Gd2Cu2Tl (P4/mbm); r²SCAN; ρ<sub>calc</sub>: 9.84 g/cm^3; energy relative to competing phases: 10 meV per atom; cohesive energy: 3.89 eV per atom; DOS at the Fermi level: 0.48 per eV per atom
copper manganese telluride Cu<sub>4</sub>MnTe<sub>4</sub> (P-3m1); r²SCAN+rVV10; ρ<sub>calc</sub>: 6.83 g/cm^3; energy relative to competing phases: 62 meV per atom; cohesive energy: 3.46 eV per atom; DOS at the Fermi level: 0.37 per eV per atom